First-principles data

Formula  Space group  Method  Density ρ [g cm⁻³]  Signed distance to the hull of all other phases (positive above) [meV atom⁻¹]  Atomization energy per atom [eV atom⁻¹]  DOS at the Fermi level [per eV per atom]
tetragonal ScMn2P2  #139  DFT (r2SCAN)  5.30  134  4.33  0.37